First-principles data

- LaZnSi (P63/mmc): r2SCAN+rVV10 mean atomic volume 22.3 Å^3/atom